Formula, Symmetry, Theory, Remark, ω_max(Γ) [cm-1]
InGa2AlSb4, Pm, PBEsol, without LO-TO splitting, 308
ordered In0.5Sc0.5N, P3m1, PET-OMat-S (machine-learned potential), without LO-TO splitting, 556